* Mo3Fe2CoB3 [Amm2]: DFT-PBE (remark: doubtful: it includes the strain energy of another functional's geometry) energy of mixing from MoFeB and MoCoB in the P-62m structure -2.311 meV/atom